* a shorted capacitor of polar (Pca21) Hf0.5Zr0.5O2 (001) between W(110) electrodes, 8 cation planes thick, ordered alloy, bcc W strained to fit the film, abrupt single-domain model, polarization counted from cubic fluorite, with 1/2 O removed for each outermost cation at its top interface, polarized toward the top interface: LDA on r2SCAN+rVV10 geometries (remark: the same calculation in HSE06 missed its lab check) electron barrier (interface that the polarization points away from) 1.24 eV, electron barrier (interface that the polarization points toward) 0.81 eV, hole barrier (interface that the polarization points away from) 2.76 eV, hole barrier (interface that the polarization points toward) 3.19 eV
* short-circuited Ag(111)/HfO2(001)/Ag(111) capacitor with a polar Pca2_1 film, thickness 8 cation planes, fcc-Ag strained in plane to the ferroelectric, atomically sharp interfaces, monodomain, polarization with respect to the cubic fluorite phase: r2SCAN+rVV10 (remark: the same calculation in HSE06 missed its lab check) electron barrier (interface that the polarization points away from) 2.62 eV, electron barrier (interface that the polarization points toward) 2.27 eV, hole barrier (interface that the polarization points away from) 2.33 eV, hole barrier (interface that the polarization points toward) 2.68 eV
* short-circuited thin-film capacitor of (001)-oriented P4mm KNbO3 contacted by the SrO planes of two SrVO3(001) electrodes, film: 17 cation layers, termination: NbO2, electrodes: SrVO3 (cubic perovskite) strained to the film, model: abrupt single-domain: PBEsol with a finer k-mesh on r2SCAN+rVV10 geometries (remark: the same calculation in HSE06 missed its lab check; sensitive to the k-mesh; carriers spilled into the film in r2SCAN+rVV10, so barriers and fields reflect a pinned band edge, not the interface) electron barrier (interface that the polarization points away from) -0.14 eV, electron barrier (interface that the polarization points toward) -0.36 eV, hole barrier (interface that the polarization points away from) 1.68 eV, hole barrier (interface that the polarization points toward) 1.90 eV
* a shorted capacitor of wurtzite Al0.67Sc0.33N (0001) between C-ended TiC(111) electrodes, 8 cation planes thick, ordered alloy with zigzag chains of the rarer cation, rock-salt TiC strained to fit the film, single domain: self-consistent HSE06 on r2SCAN+rVV10 geometries (remark: the same calculation in HSE06 missed its lab check; the electrode is strained by up to 7.1%; an electrode reconstructed; an interface reacted; a band edge is near the Fermi level in r2SCAN+rVV10, so carriers may spill into the film; a hybrid is unreliable in the metal) electron barrier (interface that the polarization points away from) 3.48 eV, electron barrier (interface that the polarization points toward) 1.72 eV, hole barrier (interface that the polarization points away from) 0.33 eV, hole barrier (interface that the polarization points toward) 2.09 eV
* wurtzite-type AlN(0001) capacitor with Nb-terminated NbN(111) electrodes at zero bias, film: 8 cation layers, single domain, electrodes: cubic (B1) NbN strained to film, interfaces: abrupt: HSE06 band edges on the r2SCAN+rVV10 line-up (remark: this method missed its lab check; an electrode reconstructed) electron barrier (interface that the polarization points away from) 2.87 eV, electron barrier (interface that the polarization points toward) 2.34 eV, hole barrier (interface that the polarization points away from) 2.79 eV, hole barrier (interface that the polarization points toward) 3.31 eV
* tetragonal P4mm PbTiO3(001) slab between two Rh-terminated RhAl(001) contacts held at the same potential, 16 cation planes thick, ending in TiO2 below and PbO above, CsCl-type RhAl strained to fit the film, abrupt single-domain model, polarized away from the top interface: r2SCAN+rVV10 (remark: the same calculation in HSE06 missed its lab check; the electrode is strained by up to 7.8%; carriers spilled into the film in r2SCAN+rVV10, so barriers and fields reflect a pinned band edge, not the interface) electron barrier (interface that the polarization points away from) 0.80 eV, electron barrier (interface that the polarization points toward) -0.34 eV, hole barrier (interface that the polarization points away from) 1.19 eV, hole barrier (interface that the polarization points toward) 2.34 eV
* tetragonal (P4mm) PbTiO3(001) sandwiched between short-circuited Pt(001) electrodes, 17 cation planes thick, ending in PbO, fcc Pt strained to fit the film, abrupt single-domain model, with Ca in place of all the outermost cations at its top interface, polarized away from the top interface: LDA on r2SCAN+rVV10 geometries (remark: the same calculation in HSE06 missed its lab check) electron barrier (interface that the polarization points away from) 1.20 eV, electron barrier (interface that the polarization points toward) 0.76 eV, hole barrier (interface that the polarization points away from) 0.40 eV, hole barrier (interface that the polarization points toward) 0.85 eV
* wurtzite Al0.67Sc0.33N(0001) thin-film capacitor with its top and bottom Al(111) electrodes shorted together, 8 cation layers thick, ordered alloy with minority cations in zigzag chains, fcc Al strained to match the film, abrupt interfaces, single domain: PBEsol in Quantum ESPRESSO on r2SCAN+rVV10 geometries (remark: the same calculation in HSE06 missed its lab check; an electrode reconstructed) electron barrier (interface that the polarization points away from) 0.75 eV, electron barrier (interface that the polarization points toward) 0.88 eV, hole barrier (interface that the polarization points away from) 2.12 eV, hole barrier (interface that the polarization points toward) 1.99 eV
* a shorted capacitor of tetragonal (P4mm) BaTiO3 (001) between Rh-ended RhAl(001) electrodes, 16 cation planes thick, ending in TiO2 below and BaO above, CsCl-type RhAl strained to fit the film, abrupt single-domain model, polarized toward the top interface: LDA on r2SCAN+rVV10 geometries (remark: the same calculation in HSE06 missed its lab check; the electrode is strained by up to 5.7%; a band edge may be pinned at the Fermi level) electron barrier (interface that the polarization points away from) 0.20 eV, electron barrier (interface that the polarization points toward) 0.32 eV, hole barrier (interface that the polarization points away from) 1.58 eV, hole barrier (interface that the polarization points toward) 1.46 eV
* ferroelectric orthorhombic (Pca2_1) HfO2(001) sandwiched between short-circuited Si-terminated WSi2(001) electrodes, 8 cation planes thick, tetragonal WSi2 strained to fit the film, abrupt single-domain model, polarization counted from cubic fluorite: r2SCAN+rVV10 (remark: the same calculation in HSE06 missed its lab check) electron barrier (interface that the polarization points away from) 1.91 eV, electron barrier (interface that the polarization points toward) 2.56 eV, hole barrier (interface that the polarization points away from) 3.12 eV, hole barrier (interface that the polarization points toward) 2.46 eV
* short-circuited Ru(0001)/Hf0.5Zr0.5O2(111)/Ru(0001) capacitor with a polar Pca2_1 film, 6 cation monolayers, chemically ordered, hcp Ru epitaxially strained to the film, sharp interfaces, monodomain, P referenced to Fm-3m fluorite, 1/2 ML O added at the top interface (1 ML = one per outermost cation), P pointing down: LDA on r2SCAN+rVV10 geometries (remark: the same calculation in HSE06 missed its lab check) electron barrier (interface that the polarization points away from) 1.94 eV, electron barrier (interface that the polarization points toward) 1.72 eV, hole barrier (interface that the polarization points away from) 2.01 eV, hole barrier (interface that the polarization points toward) 2.24 eV
* a shorted capacitor of wurtzite GaN (0001) between Ta-ended TaN(111) electrodes, 8 cation planes thick, rock-salt TaN strained to fit the film, single domain: HSE06 band edges on the r2SCAN+rVV10 line-up (remark: this method missed its lab check; an interface reacted; a band edge is near the Fermi level in r2SCAN+rVV10, so carriers may spill into the film; in GaN, electron barriers came out too high and hole barriers too low) electron barrier (interface that the polarization points away from) 0.91 eV, electron barrier (interface that the polarization points toward) 0.49 eV, hole barrier (interface that the polarization points away from) 2.37 eV, hole barrier (interface that the polarization points toward) 2.79 eV